formula & symmetry & functional & gravimetric heat capacity at constant volume (298 K) [J/(g K)] \\
\hline
Ca(OH)2 & C2/c & r2SCAN & 1.09 \\
Cs4Au2BiSb & Amm2 & r2SCAN+rVV10 & 0.157 \\
BiMgO$_2$F & P4mm & r2SCAN+rVV10 & 0.352 \\
Li2ZnGeS4 & Pc & r2SCAN & 0.618 \\
Cs$_3$B$_6$H$_{12}$S$_4$Br & P6$_3$mc & r2SCAN & 0.485 \\
Ga$_4$GeSb$_2$Se & I$\bar{4}$2m & r2SCAN+rVV10 & 0.280 \\
Y$_2$VO$_5$ & C2/c & r2SCAN+U & 0.503 \\
Cd$_2$ZnSe$_3$ & Imm2 & r2SCAN+rVV10 & 0.272 \\
Na2S2O8 & P-1 & r2SCAN & 0.841 \\
CaFeSn$_2$O$_6$ & P4$_2$/nmc & r2SCAN+U & 0.455 \\
CsP$_4$N$_7$ & Pnma & r2SCAN & 0.483 \\
K$_6$MgO$_4$ & P6$_3$mc & r2SCAN & 0.766 \\
bixbyite yttrium oxide & - & r2SCAN & 0.445 \\
Cs$_4$Au$_6$S$_5$ & P31m & r2SCAN+rVV10 & 0.188 \\
Na$_2$Cd$_3$Br$_8$ & C2/m & r2SCAN+rVV10 & 0.309 \\
AgCuAs2O6 & C2/c & r2SCAN & 0.462 \\
K3B6O10Br & R3m & r2SCAN & 0.686 \\
BaSi6ON8 & Imm2 & r2SCAN & 0.526 \\
molybdenum pentoxide (Mo$_2$O$_5$) & Pmmn & r2SCAN+U+rVV10 & 0.469 \\
CsBa$_2$SnS$_4$Cl & I4/mcm & r2SCAN+rVV10 & 0.307 \\
Na$_6$PbO$_5$ & I4mm & r2SCAN & 0.609 \\
FeSc$_2$SnO$_6$ & P1 & r2SCAN+U & 0.535 \\
barium tetrachloroaluminate (BaAl$_2$Cl$_8$) & P2/c & r2SCAN+rVV10 & 0.519 \\
CsTe2O6 & R-3m & r2SCAN & 0.366 \\
Ca$_2$PtO$_4$ & Pbam & r2SCAN & 0.400 \\
TlNdTe2 & R-3m & r2SCAN+rVV10 & 0.163 \\
half-Heusler ZrCoBi & - & r2SCAN & 0.197 \\
LaV(PO$_4$)$_2$ & C2 & r2SCAN+U & 0.519 \\
As$_2$OS$_2$ & P1 & r2SCAN+rVV10 & 0.466 \\
BaSr$_2$Si$_3$O$_9$ & P$\bar{1}$ & r2SCAN & 0.483 \\
ordered Ga$_{0.875}$Al$_{0.125}$Sb & F$\bar{4}$3m & r2SCAN+rVV10 & 0.253 \\
NiS$_6$F$_2$ & C2/m & r2SCAN+rVV10 & 0.662 \\